DFT results

| compound | space group | case | method | remark | result | expt. |
|---|---|---|---|---|---|---|
| cubic Cl1 Na1 O6 Ra2 | Fm$\bar{3}$m, No. 225 | - | PBEsol | doubtful | mean electronic relative permittivity 4.064; long-wavelength refractive index (mean over directions) 2.016 | - |
| monoclinic C1 O2 | C2, No. 5 | under biaxial strain of -1% in the (001) plane | r2SCAN+D3(BJ) | - | mean electronic relative permittivity 2.695; long-wavelength refractive index (mean over directions) 1.642 | unstrained C1 O2 (solid, Pa-3): refractive index = 1.41 (at 589 nm) |
| tetragonal As1 B4 P2 Sb1 | P$\bar{4}$m2, No. 115 | - | PBEsol | doubtful | mean electronic relative permittivity 10.32; mean lattice thermal conductivity at 300 K 194.3 W/(m K); lattice thermal conductivity across the c axis at 300 K 237.5 W/(m K); lattice thermal conductivity along the c axis at 300 K 108.0 W/(m K); mean lattice thermal conductivity at 300 K with a single isotope of each element 233.2 W/(m K); long-wavelength refractive index (mean over directions) 3.212 | - |
| tetragonal Al1 Cu2 Ga1 Te4 | I$\bar{4}$, No. 82 | - | PBEsol | doubtful | mean electronic relative permittivity 12.21; long-wavelength refractive index (mean over directions) 3.494 | - |
| hexagonal Ba1 O9 Si4 | P$\bar{6}$c2, No. 188 | - | PBEsol | - | mean electronic relative permittivity 2.937; long-wavelength refractive index (mean over directions) 1.714; birefringence (extraordinary less ordinary index) -0.026 | - |
| RbNaZn2P2 | P4mm | - | PBEsol | doubtful: two programs disagree under PBEsol | mean electronic relative permittivity 9.110; long-wavelength refractive index (mean over directions) 3.018 | - |
| triclinic Bi2 Cs1 K1 O5 | P1, No. 1 | - | EV93 | - | mean electronic relative permittivity 4.286; long-wavelength refractive index (mean over directions) 2.070 | - |
| LiTlS | P3m1 | - | AM05 | - | mean electronic relative permittivity 6.483; long-wavelength refractive index (mean over directions) 2.546; birefringence (extraordinary less ordinary index) -0.014 | - |
| tetragonal In1 Lu1 O8 P2 | I$\bar{4}$m2, No. 119 | - | HLE16 | - | mean electronic relative permittivity 2.943; long-wavelength refractive index (mean over directions) 1.715; birefringence (extraordinary less ordinary index) 0.097 | - |
| monoclinic Al4 Ga1 N3 P2 | C2, No. 5 | - | PBEsol | - | mean electronic relative permittivity 7.551; long-wavelength refractive index (mean over directions) 2.748 | - |
| orthorhombic Ba1 Hg1 Se2 | Amm2, No. 38 | +2% axial strain along [100] at fixed cross-section | PBEsol | doubtful | mean electronic relative permittivity 8.225; long-wavelength refractive index (mean over directions) 2.868 | - |
| orthorhombic Cd2 Mg1 Te4 Zn1 | Amm2, No. 38 | - | r2SCAN | - | mean electronic relative permittivity 6.899; long-wavelength refractive index (mean over directions) 2.627 | - |
| orthorhombic Mg1 Te2 Zn1 | Pmc2$_{1}$, No. 26 | under biaxial strain of -2.4% in the (100) plane | r2SCAN+D3(BJ)-ATM | - | mean electronic relative permittivity 6.197; long-wavelength refractive index (mean over directions) 2.489 | - |
| MoW2N6 | C222 | - | r2SCAN+D3(BJ) | doubtful | mean electronic relative permittivity 10.17; long-wavelength refractive index (mean over directions) 3.189 | - |
| rhombohedral As1 B12 P1 | R3m, No. 160 | - | PBEsol | - | mean electronic relative permittivity 7.671; mean lattice thermal conductivity at 300 K 132.0 W/(m K); lattice thermal conductivity across the c axis at 300 K 139.2 W/(m K); lattice thermal conductivity along the c axis at 300 K 117.6 W/(m K); mean lattice thermal conductivity at 300 K with a single isotope of each element 143.4 W/(m K); long-wavelength refractive index (mean over directions) 2.770 | - |
| MgBeGe2As4 | I-4 | - | PBEsol | doubtful | mean electronic relative permittivity 13.67; long-wavelength refractive index (mean over directions) 3.697 | - |
| monoclinic Au2 Ca1 Se2 Sn1 Te2 | C2, No. 5 | - | PBEsol | doubtful | mean electronic relative permittivity 11.52; long-wavelength refractive index (mean over directions) 3.394 | - |
| trigonal Ag1 Br6 Na1 Pt1 | P312, No. 149 | - | PBEsol | doubtful | mean electronic relative permittivity 5.263; long-wavelength refractive index (mean over directions) 2.294 | - |
| orthorhombic O3 Sn1 Sr1 | Imma, No. 74 | - | AK13 | - | mean electronic relative permittivity 3.776; long-wavelength refractive index (mean over directions) 1.943 | - |
| orthorhombic Ca1 O3 Ti1 | Imma, No. 74 | - | r2SCAN | - | mean electronic relative permittivity 5.630; long-wavelength refractive index (mean over directions) 2.373 | Ca1 O3 Ti1 (perovskite, Pnma): electronic permittivity = 6.3, refractive index = 2.38 (at 589 nm, single value) |
| tetragonal Br2 Ca3 I1 Sb1 | P4/mmm, No. 123 | - | PBEsol | doubtful | mean electronic relative permittivity 5.668; long-wavelength refractive index (mean over directions) 2.381 | - |
| trigonal Cd2 Mg2 S1 Se3 | P3m1, No. 156 | - | r2SCAN+D4 | - | mean electronic relative permittivity 5.000; long-wavelength refractive index (mean over directions) 2.236 | - |
| MgHfSiO5 | C2/c | - | r2SCAN+D3(BJ)-ATM | - | mean electronic relative permittivity 3.101; long-wavelength refractive index (mean over directions) 1.761 | - |
| Zn3Pb3Se5Te | P3m1 | - | PBEsol | doubtful | mean electronic relative permittivity 9.725; long-wavelength refractive index (mean over directions) 3.119 | - |